Simulation summary

B6 N1 P5 (space group Pmm2); r2SCAN+D3(BJ)-ATM; mean atomic volume 10.6 A^3/atom
As3 P1 (space group P-3m1); RPA@r2SCAN; mixing enthalpy (reference states: P and As, both in space group P-3m1) 18.34 meV/atom